Computed values

Task: estimate the r2SCAN+rVV10 result for Hg₇Cd₁₆RhSe₁₆S₈ (space group P1).
Answer: bulk modulus B 57 GPa

Q: What does G₀W₀@r2SCAN (with r2SCAN's spin-orbit coupling added) give for Al₂SiTe (space group I4̄2d)?
A: The theoretical Eg^dir (G0W0+SOC) is 1.73 eV and the theoretical energy of the minimum direct gap above Eg in G₀W₀ with SO coupling is 0.00 eV.

Task: estimate the DFT (r2SCAN) result for DyAlO₃ (space group Pnma) (remark: 4f levels left out).
Answer: theoretical band gap 6.41 eV

Task: estimate the r2SCAN+rVV10 result for AgBiGeTe₃ (space group Imm2).
Answer: magnetic moment per atom 0.00 Bohr magnetons per atom

Q: What does G₀W₀@r2SCAN, with the vacuum from r2SCAN give for the (010) surface of LiGaSe2 (space group Pna21)?
A: The ionization energy (G0W0) is 7.30 eV and the depth of the G0W0 quasiparticle conduction band edge below the vacuum level is 3.52 eV.

Task: estimate the r2SCAN+U result for Co₃Cr₄(PO₄)₆ (space group P1̄).
Answer: maximum local magnetic moment 2.62 μB, magnetization 0.00 T and energy of the lowest non-ferromagnetic order relative to the ferromagnetic state -7 meV per magnetic atom

Q: What does DFT (r2SCAN) give for PtAlSi (space group F4̄3m)?
A: The crystal density is 8.53 g/cm^3, the E_compound − E_competing phases is -31 meV atom⁻¹, the E_coh is 5.44 eV atom⁻¹ and the N(EF) is 0.30 per eV per atom.

Q: What does r2SCAN+rVV10 give for a (112) slab of TlHgCl₃ (space group Pnma)?
A: The surface energy is 0.27 J/m².

Q: What does HSEsol give for Rb₈Na₁₆NbSb₇Se₃₂ (space group I4̄2m)?
A: The atomic volume is 31.3 Å^3/atom.

Task: estimate the DFT (r2SCAN) result for a (111) slab of Ba₂AgGa₇ (space group P4̄m2).
Answer: workfunction 3.42 eV

Q: What does DFT (r2SCAN) give for Hf₃AuN (space group Pm3̄m)?
A: The crystal density is 14.74 g/cm^3, the E_compound − E_competing phases is 116 meV atom⁻¹, the E_coh is 6.52 eV atom⁻¹ and the N(EF) is 0.47 per eV per atom.

Task: estimate the HSE06+D3 result for chalcopyrite CaGeN₂.
Answer: theoretical band gap 4.26 eV

Q: What does DFT (r2SCAN) give for Ac₂HgIn (space group Pmma)?
A: The magnetic moment per atom is 0.00 Bohr magnetons per atom.

Task: estimate the DFT (PBEsol) result for V₄SiC₂ (space group Cmcm) (compare: mixture).
Answer: volume calculated with the PBEsol functional 10.67 Å^3/atom and PBEsol formation enthalpy ΔHf at 0 K -0.612 eV atom⁻¹

Task: estimate the r2SCAN+rVV10 result for a (114) slab of ScCuIn₂ (space group I4/mmm).
Answer: workfunction 4.28 eV

Task: estimate the DFT (r2SCAN) result for Zr₂Se (space group P6₃/mmc).
Answer: shear elastic modulus 55 GPa and modulus of elasticity in tension 142 GPa

Q: What does r2SCAN+U give for Mo₄(P₄O₁₃)(PO₄)(P₂O₇) (space group P1̄)?
A: The maximum local magnetic moment is 1.71 μB, the magnetization is 0.00 T and the energy of the lowest non-ferromagnetic order relative to the ferromagnetic state is -19 meV per magnetic atom.

In experiments on YVO4 (I41/amd), the bulk modulus is 138 GPa.
Task: estimate the r2SCAN+rVV10 result for YVO₄ (space group I4₁/amd).
Answer: bulk modulus B 144 GPa

Q: What does the study of a defect (r2SCAN, against HSE06's band edges) give for an O interstitial defect in BeZnSi₂P₄ (space group I4̄)?
A: The ΔEf of the defect at midgap under optimal growth conditions for its formation is 2.52 eV and the energy to form the interstitial from its elemental reservoir at a mid-gap Fermi level is -2.10 eV.

Task: estimate the DFT (r2SCAN) result for a (011̄2) slab of YIn(BO₃)₂ (space group R3̄) (atoms: as cut).
Answer: VBM depth below vacuum (semi-local functional) 11.88 eV and semilocal EA 7.19 eV

Task: estimate the DFT (r2SCAN) result for Mn4Ni8Ga3Ge (space group R-3m).
Answer: lowest E_f (antisite pair) 0.01 eV

Task: estimate the hybrid DFT (HSE06) result for Ag₈Ga₇AlO₁₆ (space group R3̄m).
Answer: theoretical band gap 2.12 eV

Task: estimate the DFT (r2SCAN) result for a (001) slab of V₂Al₅Ge₅ (space group Cmcm) (remark: on the first side of (001), N next to Al, H to Al and V).
Answer: r2SCAN NH₃* dissociation barrier 1.03 eV, ΔE‡_diss from NH₃(g) (r²SCAN) 0.05 eV and energy of the NH₃ dissociation transition state with the r2SCAN functional 0.052 eV

Q: What does DFT (r2SCAN) give for LiCa₂Ge₃ (space group Pnnm)?
A: The average formation energy E_f for a vacancy set is 1.36 eV.

Task: estimate the r2SCAN+U result for Sr₁₅Cu₈CdO₂₄ (space group C2).
Answer: bulk modulus B 109 GPa

Measurements on NbSeF9 (R3) find a density of 3.15 g/cm³ (single crystal, X-ray density, X-ray diffraction).
Q: What does r2SCAN+rVV10 give for NbSeF9 (space group R3)?
A: The crystal density is 3.52 g/cm^3, the E_compound − E_competing phases is -13 meV atom⁻¹ and the E_coh is 4.27 eV atom⁻¹.

Measurements on AgGaTe2 (I-42d) find a formation enthalpy of -0.3099 eV/atom (298 K, EMF).
Q: What does r2SCAN+rVV10 give for chalcopyrite AgGaTe₂?
A: The formation energy from the elements is -0.30 eV atom⁻¹.

Task: estimate the DFT (r2SCAN) result for Ti₂Rh₅Ga (space group Pbam).
Answer: magnetic moment per atom 0.00 Bohr magnetons per atom

Task: estimate the DFT (r2SCAN) result for interstitial C in orthorhombic Mo₂C.
Answer: binding energy Eb of one inserted C atom -1.16 eV, ΔV_rel(C_i) 5.2 Å^3 and change in total magnetization of the cell upon insertion of one C atom 0.00 μB

Task: estimate the r2SCAN+U result for LiNbO3-type PbNiO₃.
Answer: maximum local magnetic moment 1.67 μB, magnetization 0.00 T and energy of the lowest non-ferromagnetic order relative to the ferromagnetic state -45 meV per magnetic atom

Task: estimate the DFT (r2SCAN) result for Lu₃HfN₄ (space group Cmmm).
Answer: shear elastic modulus 169 GPa and modulus of elasticity in tension 401 GPa

Q: What does DFT (r2SCAN) give for a (013̄) slab of Ta₇Nb₈TlC₁₆ (space group P1̄)?
A: The surface energy is 1.47 J/m².